r2SCAN+U gives triclinic Li₆CuB₄O₁₀ in P1̄ an average net Bader charge per Li atom of 0.90 e, an average net Bader charge per Cu atom of 1.22 e, an average net Bader charge per B atom of 2.41 e and an average net Bader charge per O atom of -1.63 e.
r2SCAN predicts that monoclinic La₆ON₅ in C2/m has an average net Bader charge per La atom of 1.77 e, an average net Bader charge per O atom of -1.46 e and an average net Bader charge per N atom of -1.83 e.
r2SCAN gives monoclinic YIrO₅ in C2/c an average net Bader charge per Y atom of 2.30 e, an average net Bader charge per Ir atom of 2.51 e and an average net Bader charge per O atom of -0.96 e.
r2SCAN gives tetragonal HgCd(SCN)₄ in I4̄ an average net Bader charge per Hg atom of 0.65 e, an average net Bader charge per Cd atom of 1.40 e, an average net Bader charge per C atom of 0.61 e, an average net Bader charge per N atom of -1.40 e and an average net Bader charge per S atom of 0.28 e.
r2SCAN gives hexagonal GdRh₃ in P6₃/mmc an average net Bader charge per Gd atom of 1.58 e and an average net Bader charge per Rh atom of -0.53 e.
r2SCAN+rVV10 predicts that monoclinic CaY₂Se₂S₂ in P2/m has an average net Bader charge per Ca atom of 1.51 e, an average net Bader charge per Y atom of 1.99 e, an average net Bader charge per Se atom of -1.37 e and an average net Bader charge per S atom of -1.38 e.
r2SCAN+rVV10 predicts that tetragonal KNdTe₄ in P4/nbm has an average net Bader charge per K atom of 0.80 e, an average net Bader charge per Nd atom of 1.71 e and an average net Bader charge per Te atom of -0.63 e.
r2SCAN predicts that orthorhombic Hf₆Ru₅Rh in Immm has an average net Bader charge per Hf atom of 1.58 e, an average net Bader charge per Ru atom of -1.57 e and an average net Bader charge per Rh atom of -1.58 e.